Relaxed structures from a DFT study of O on C's site at the Lomer edge dislocation in C (Fd-3m)

They can include metastable forms and reference structures, such as a clean host or a free molecule. Learned potentials proposed many of the starting structures, and made any amorphous part.

The defect in the dipole's cell (C559O), relaxed in r2SCAN:
560
Lattice="12.608 -12.6352 -1.2587 12.6073 12.6352 1.2585 0 0 10.0687" pbc="T T T"
C 12.608 -11.275 -0.001
C 13.982 -10.378 -0.001
C 11.468 -10.34 -0.001
C 12.908 -7.665 -0.001
C 15.449 -7.68 0
C 7.973 -7.574 -0.001
C 10.433 -7.636 -0.001
C 11.684 -6.76 -0.001
C 14.191 -6.765 0
C 16.757 -6.769 0.001
C 6.721 -6.738 -0.001
C 9.221 -6.745 -0.001
C 5.482 -4.232 -0.001
C 7.96 -4.233 -0.001
C 10.393 -4.134 -0.001
C 12.857 -4.069 -0.001
C 15.407 -4.017 0.006
C 20.678 -3.994 -0.018
C 18.049 -3.935 0.018
C 6.721 -3.434 -0.001
C 4.312 -3.305 -0.001
C 9.13 -3.305 -0.001
C 11.548 -3.189 -0.001
C 14.047 -3.14 -0.001
C 22.045 -3.098 -0.004
C 16.646 -3.049 0.007
C 19.423 -2.986 0.027
C 5.921 -0.847 -0.001
C 7.518 -0.848 -0.001
C 0.987 -0.472 -0.001
C 3.497 -0.544 -0.001
C 9.939 -0.544 -0.001
C 12.444 -0.467 -0.002
C 14.957 -0.407 -0.008
C 23.672 -0.429 0
C 21.07 -0.333 0.006
C 12.469 -12.162 1.258
C 14.067 -9.482 1.258
C 11.558 -9.446 1.258
C 12.867 -8.562 1.258
C 15.415 -8.594 1.258
C 10.397 -8.508 1.257
C 6.721 -5.903 1.258
C 9.22 -5.897 1.258
C 11.683 -5.876 1.258
C 14.189 -5.856 1.258
C 16.76 -5.837 1.258
C 19.341 -5.839 1.258
C 5.469 -5.068 1.258
C 7.973 -5.069 1.258
C 10.431 -5.004 1.258
C 12.903 -4.965 1.258
C 15.446 -4.933 1.258
C 18.048 -4.881 1.258
C 6.72 -2.625 1.258
C 4.378 -2.438 1.258
C 9.061 -2.439 1.258
C 11.45 -2.296 1.258
C 13.93 -2.244 1.258
C 22.147 -2.188 1.258
C 16.429 -2.147 1.258
C 19.625 -2.131 1.258
C 5.636 -1.675 1.258
C 7.804 -1.675 1.258
C 3.318 -1.433 1.258
C 10.119 -1.433 1.258
C 12.579 -1.355 1.258
C 15.072 -1.298 1.258
C 20.938 -1.254 1.258
C 23.548 -1.32 1.258
O 17.431 -1.022 1.258
C 5.168 1.192 1.258
C 8.271 1.192 1.258
C 2.535 1.313 1.258
C 10.901 1.314 1.258
C 13.429 1.37 1.258
C 22.738 1.426 1.258
C 15.895 1.456 1.258
C 18.229 1.683 1.258
C 20.406 1.656 1.258
C 6.721 2.079 1.258
C 3.977 2.19 1.258
C 9.464 2.187 1.258
C 12.063 2.259 1.258
C 14.567 2.309 1.258
C 16.97 2.447 1.258
C 21.67 2.426 1.258
C 19.326 2.618 1.258
C 5.431 4.914 1.258
C 8.02 4.908 1.258
C 10.608 4.946 1.257
C 13.142 4.971 1.258
C 15.614 5.005 1.258
C 18.075 5.065 1.258
C 6.727 5.855 1.259
C 9.307 5.851 1.257
C 11.865 5.864 1.258
C 14.366 5.878 1.258
C 16.828 5.894 1.258
C 15.657 8.502 1.258
C 10.66 8.597 1.254
C 13.195 8.564 1.257
C 14.5 9.445 1.258
C 12.003 9.484 1.257
C 12.608 -11.274 2.516
C 13.982 -10.378 2.517
C 11.469 -10.339 2.516
C 12.908 -7.665 2.516
C 15.449 -7.68 2.516
C 7.973 -7.574 2.516
C 10.433 -7.636 2.516
C 11.684 -6.76 2.516
C 14.191 -6.765 2.516
C 16.757 -6.769 2.515
C 6.721 -6.738 2.517
C 9.221 -6.745 2.516
C 5.482 -4.232 2.517
C 7.96 -4.233 2.517
C 10.393 -4.134 2.517
C 12.857 -4.069 2.517
C 15.407 -4.017 2.51
C 20.678 -3.994 2.534
C 18.049 -3.935 2.498
C 6.721 -3.434 2.517
C 4.312 -3.305 2.517
C 9.13 -3.305 2.517
C 11.548 -3.189 2.517
C 14.046 -3.14 2.517
C 22.045 -3.098 2.52
C 16.646 -3.049 2.508
C 19.423 -2.986 2.489
C 5.921 -0.847 2.517
C 7.518 -0.848 2.517
C 0.987 -0.472 2.517
C 3.497 -0.544 2.517
C 9.939 -0.544 2.517
C 12.444 -0.467 2.518
C 14.957 -0.407 2.524
C 23.672 -0.429 2.516
C 21.07 -0.333 2.51
C 5 0.314 2.517
C 8.439 0.313 2.517
C 2.395 0.428 2.517
C 11.041 0.429 2.517
C 13.566 0.482 2.519
C 22.559 0.536 2.516
C 16.058 0.577 2.534
C 18.506 0.84 2.498
C 20.123 0.818 2.508
C 6.722 3.004 2.517
C 4.044 3.095 2.517
C 9.4 3.092 2.517
C 11.981 3.153 2.517
C 14.483 3.199 2.518
C 16.91 3.309 2.518
C 21.738 3.295 2.515
C 19.326 3.427 2.515
C 5.411 3.979 2.517
C 8.035 3.975 2.517
C 10.639 4.035 2.517
C 13.18 4.076 2.517
C 15.647 4.137 2.517
C 18.086 4.229 2.516
C 20.568 4.225 2.516
C 16.83 6.74 2.517
C 9.31 6.778 2.517
C 11.868 6.771 2.517
C 14.368 6.76 2.517
C 15.619 7.632 2.517
C 8.038 7.725 2.517
C 10.619 7.686 2.517
C 13.15 7.668 2.517
C 14.593 10.338 2.517
C 12.098 10.381 2.517
C 13.458 11.274 2.517
C 17.483 -0.222 2.559
C 12.468 -12.16 3.775
C 14.067 -9.482 3.775
C 11.559 -9.445 3.775
C 12.867 -8.562 3.775
C 15.415 -8.594 3.775
C 10.397 -8.507 3.774
C 6.722 -5.903 3.775
C 9.22 -5.898 3.775
C 11.683 -5.877 3.775
C 14.191 -5.855 3.773
C 16.76 -5.837 3.771
C 19.341 -5.84 3.773
C 5.47 -5.068 3.775
C 7.974 -5.069 3.775
C 10.432 -5.005 3.775
C 12.904 -4.965 3.775
C 15.449 -4.933 3.773
C 18.047 -4.881 3.766
C 6.72 -2.625 3.775
C 4.377 -2.438 3.776
C 9.063 -2.439 3.776
C 11.458 -2.296 3.776
C 13.963 -2.248 3.777
C 16.568 -2.17 3.773
C 22.096 -2.19 3.776
C 19.376 -2.079 3.754
C 5.635 -1.674 3.775
C 7.805 -1.675 3.775
C 3.316 -1.433 3.776
C 10.122 -1.433 3.776
C 12.591 -1.356 3.776
C 15.116 -1.297 3.778
C 23.529 -1.311 3.776
C 17.745 -1.178 3.751
C 20.898 -1.196 3.773
C 5.168 1.192 3.775
C 8.271 1.192 3.775
C 2.535 1.313 3.775
C 10.902 1.314 3.776
C 13.43 1.369 3.778
C 22.739 1.428 3.773
C 15.892 1.456 3.786
C 18.229 1.672 3.775
C 20.408 1.658 3.769
C 6.721 2.079 3.775
C 3.977 2.19 3.775
C 9.464 2.187 3.776
C 12.064 2.258 3.776
C 14.567 2.31 3.78
C 16.972 2.443 3.777
C 21.671 2.427 3.772
C 19.324 2.614 3.769
C 5.431 4.914 3.775
C 8.02 4.909 3.775
C 10.608 4.946 3.776
C 13.142 4.971 3.776
C 15.614 5.005 3.776
C 18.075 5.064 3.775
C 6.727 5.855 3.774
C 9.307 5.851 3.776
C 11.865 5.864 3.776
C 14.366 5.878 3.776
C 16.829 5.893 3.775
C 15.657 8.502 3.776
C 10.659 8.597 3.779
C 13.195 8.564 3.776
C 14.5 9.445 3.776
C 12.003 9.484 3.776
C 12.608 -11.273 5.034
C 13.982 -10.377 5.034
C 11.469 -10.337 5.034
C 12.909 -7.665 5.033
C 15.449 -7.68 5.033
C 7.973 -7.575 5.034
C 10.433 -7.637 5.034
C 11.684 -6.76 5.034
C 14.192 -6.765 5.033
C 16.757 -6.769 5.032
C 9.22 -6.746 5.034
C 5.481 -4.232 5.034
C 7.961 -4.233 5.034
C 10.395 -4.134 5.034
C 12.862 -4.069 5.034
C 15.412 -4.024 5.032
C 18.027 -3.958 5.029
C 20.658 -3.975 5.033
C 6.721 -3.434 5.034
C 4.311 -3.304 5.034
C 9.131 -3.305 5.034
C 11.552 -3.19 5.034
C 14.057 -3.144 5.034
C 16.649 -3.079 5.031
C 22.023 -3.091 5.034
C 19.343 -2.991 5.027
C 5.921 -0.847 5.034
C 7.519 -0.847 5.034
C 0.984 -0.472 5.034
C 3.496 -0.544 5.034
C 9.942 -0.544 5.034
C 12.452 -0.469 5.035
C 14.982 -0.416 5.036
C 23.666 -0.426 5.034
C 17.59 -0.303 5.029
C 21.058 -0.318 5.033
C 5 0.314 5.034
C 8.439 0.313 5.034
C 2.394 0.428 5.034
C 11.043 0.428 5.034
C 13.573 0.48 5.035
C 22.56 0.543 5.034
C 16.082 0.558 5.037
C 18.522 0.845 5.032
C 20.126 0.838 5.032
C 6.722 3.004 5.034
C 4.043 3.095 5.034
C 9.4 3.092 5.034
C 11.982 3.153 5.034
C 14.483 3.199 5.036
C 16.912 3.307 5.035
C 21.738 3.296 5.032
C 19.326 3.425 5.032
C 5.411 3.979 5.033
C 8.034 3.975 5.034
C 10.639 4.035 5.034
C 13.181 4.076 5.035
C 15.648 4.135 5.035
C 18.087 4.228 5.033
C 20.568 4.224 5.032
C 16.83 6.74 5.034
C 9.311 6.774 5.04
C 11.868 6.771 5.036
C 14.368 6.76 5.034
C 15.619 7.632 5.034
C 8.042 7.717 5.038
C 10.619 7.685 5.036
C 13.15 7.667 5.035
C 14.588 10.338 5.034
C 12.083 10.381 5.035
C 13.452 11.276 5.034
C 12.468 -12.16 6.292
C 14.067 -9.482 6.292
C 11.559 -9.445 6.293
C 12.868 -8.562 6.292
C 15.415 -8.594 6.292
C 10.397 -8.507 6.293
C 6.722 -5.903 6.292
C 9.22 -5.898 6.292
C 11.684 -5.877 6.292
C 14.191 -5.857 6.292
C 16.757 -5.841 6.292
C 19.335 -5.84 6.292
C 5.469 -5.068 6.292
C 7.974 -5.069 6.292
C 10.432 -5.005 6.292
C 12.905 -4.966 6.292
C 15.447 -4.937 6.292
C 18.041 -4.892 6.292
C 6.721 -2.625 6.292
C 4.377 -2.438 6.292
C 9.064 -2.439 6.292
C 11.461 -2.297 6.292
C 13.97 -2.249 6.292
C 16.578 -2.177 6.292
C 22.087 -2.188 6.292
C 19.346 -2.073 6.292
C 5.635 -1.674 6.292
C 7.805 -1.675 6.292
C 3.316 -1.432 6.292
C 10.124 -1.433 6.292
C 12.595 -1.357 6.292
C 15.128 -1.302 6.292
C 23.526 -1.31 6.292
C 17.765 -1.186 6.292
C 20.892 -1.192 6.292
C 5.168 1.192 6.292
C 8.272 1.191 6.292
C 2.535 1.313 6.292
C 10.903 1.313 6.292
C 13.435 1.367 6.292
C 15.908 1.442 6.292
C 22.739 1.431 6.292
C 18.237 1.672 6.292
C 20.411 1.667 6.292
C 6.72 2.079 6.292
C 3.977 2.19 6.292
C 9.464 2.187 6.292
C 12.065 2.258 6.292
C 14.573 2.305 6.292
C 16.977 2.439 6.292
C 21.673 2.431 6.292
C 19.326 2.618 6.292
C 5.43 4.914 6.292
C 8.019 4.908 6.293
C 10.608 4.945 6.294
C 13.142 4.971 6.293
C 15.615 5.005 6.292
C 18.076 5.064 6.292
C 9.307 5.85 6.294
C 6.725 5.855 6.292
C 11.865 5.864 6.293
C 14.366 5.877 6.293
C 16.829 5.893 6.292
C 19.329 5.896 6.292
C 15.655 8.503 6.292
C 10.65 8.6 6.293
C 13.191 8.564 6.293
C 14.497 9.445 6.293
C 11.995 9.486 6.293
C 12.452 -0.469 7.55
C 14.982 -0.416 7.548
C 13.573 0.48 7.549
C 16.082 0.558 7.548
C 14.484 3.199 7.549
C 16.912 3.307 7.55
C 13.181 4.075 7.55
C 12.608 -11.274 7.551
C 13.982 -10.377 7.551
C 11.469 -10.339 7.551
C 12.909 -7.665 7.551
C 15.449 -7.68 7.552
C 7.973 -7.574 7.551
C 10.433 -7.636 7.551
C 11.684 -6.76 7.551
C 14.192 -6.765 7.552
C 16.757 -6.769 7.552
C 6.721 -6.738 7.551
C 9.221 -6.745 7.551
C 5.481 -4.232 7.551
C 7.961 -4.233 7.551
C 10.395 -4.134 7.551
C 12.862 -4.069 7.551
C 15.412 -4.024 7.552
C 18.027 -3.958 7.556
C 20.658 -3.975 7.551
C 6.721 -3.434 7.551
C 4.311 -3.304 7.551
C 9.131 -3.305 7.551
C 11.552 -3.19 7.55
C 14.057 -3.144 7.551
C 16.649 -3.079 7.553
C 22.023 -3.091 7.55
C 19.343 -2.991 7.557
C 5.921 -0.847 7.551
C 7.519 -0.847 7.551
C 0.984 -0.472 7.551
C 3.496 -0.544 7.551
C 9.942 -0.545 7.55
C 23.666 -0.426 7.551
C 17.59 -0.303 7.555
C 21.058 -0.318 7.552
C 5 0.314 7.551
C 8.439 0.313 7.551
C 2.394 0.428 7.551
C 11.043 0.428 7.55
C 22.56 0.543 7.551
C 18.522 0.845 7.553
C 20.126 0.838 7.553
C 6.722 3.004 7.551
C 4.044 3.095 7.551
C 9.4 3.091 7.551
C 11.982 3.152 7.55
C 21.738 3.296 7.552
C 19.326 3.425 7.553
C 5.41 3.979 7.551
C 8.034 3.975 7.551
C 10.64 4.033 7.551
C 15.648 4.135 7.55
C 18.087 4.228 7.551
C 20.568 4.224 7.552
C 16.83 6.74 7.551
C 9.307 6.78 7.551
C 11.866 6.772 7.551
C 14.367 6.76 7.551
C 15.618 7.632 7.551
C 8.026 7.732 7.551
C 10.614 7.688 7.551
C 13.148 7.668 7.551
C 14.587 10.338 7.551
C 12.079 10.381 7.551
C 13.451 11.276 7.551
C 12.469 -12.162 8.809
C 14.067 -9.482 8.81
C 11.559 -9.446 8.81
C 12.867 -8.562 8.81
C 15.415 -8.594 8.81
C 10.397 -8.508 8.81
C 6.721 -5.903 8.809
C 9.22 -5.897 8.809
C 11.684 -5.877 8.809
C 14.191 -5.855 8.812
C 16.76 -5.837 8.814
C 19.341 -5.84 8.811
C 5.469 -5.068 8.809
C 7.974 -5.069 8.809
C 10.432 -5.005 8.809
C 12.904 -4.965 8.809
C 15.449 -4.933 8.812
C 18.047 -4.881 8.818
C 6.72 -2.625 8.809
C 4.377 -2.438 8.809
C 9.063 -2.439 8.809
C 11.458 -2.296 8.809
C 13.963 -2.248 8.808
C 16.568 -2.17 8.812
C 22.096 -2.19 8.809
C 19.376 -2.08 8.83
C 5.635 -1.674 8.809
C 7.805 -1.675 8.809
C 3.316 -1.432 8.809
C 10.122 -1.433 8.809
C 12.591 -1.356 8.808
C 15.116 -1.297 8.806
C 23.529 -1.311 8.809
C 17.745 -1.178 8.833
C 20.898 -1.196 8.811
C 5.168 1.192 8.809
C 8.271 1.191 8.809
C 2.535 1.313 8.809
C 10.902 1.313 8.809
C 13.43 1.369 8.807
C 22.739 1.428 8.811
C 15.892 1.455 8.799
C 18.229 1.672 8.809
C 20.408 1.658 8.815
C 6.72 2.079 8.809
C 3.977 2.19 8.809
C 9.464 2.187 8.809
C 12.064 2.258 8.809
C 14.567 2.31 8.805
C 16.972 2.443 8.808
C 21.671 2.427 8.813
C 19.324 2.614 8.815
C 5.43 4.914 8.81
C 8.019 4.908 8.809
C 10.608 4.945 8.808
C 13.142 4.97 8.809
C 15.614 5.005 8.809
C 18.075 5.064 8.809
C 9.307 5.85 8.807
C 6.725 5.855 8.81
C 11.865 5.863 8.809
C 14.366 5.877 8.809
C 16.829 5.893 8.809
C 15.655 8.503 8.809
C 10.65 8.599 8.809
C 13.191 8.564 8.809
C 14.497 9.445 8.809
C 11.995 9.486 8.809
C 17.483 -0.222 10.025
C 5 0.314 10.068
C 8.439 0.313 10.068
C 2.395 0.428 10.068
C 11.041 0.429 10.067
C 13.566 0.482 10.066
C 22.559 0.536 10.069
C 16.058 0.577 10.051
C 18.506 0.84 10.087
C 20.123 0.818 10.076
C 6.722 3.004 10.068
C 4.044 3.095 10.068
C 9.4 3.092 10.068
C 11.981 3.153 10.068
C 14.483 3.199 10.067
C 16.91 3.309 10.067
C 21.738 3.295 10.069
C 19.326 3.427 10.069
C 5.411 3.979 10.068
C 8.034 3.975 10.068
C 10.639 4.034 10.068
C 13.18 4.075 10.068
C 15.647 4.137 10.067
C 18.086 4.229 10.068
C 20.568 4.225 10.068
C 16.83 6.74 10.068
C 9.311 6.774 10.062
C 11.868 6.771 10.066
C 14.368 6.76 10.067
C 15.619 7.632 10.068
C 8.042 7.717 10.064
C 10.619 7.685 10.066
C 13.15 7.667 10.067
C 14.588 10.338 10.068
C 12.083 10.381 10.067
C 13.452 11.276 10.068
